Calculated properties

[r2SCAN meta-GGA] La₃Au in P4/mmm: crystallographic density Dx = 8.086 g/cc, mean NN distance = 3.360 Å, lattice parameter along the a axis = 3.800 Å, c = 8.727 Å, mean distance d_avg of the 8 nearest atoms from the Au site = 3.247 Å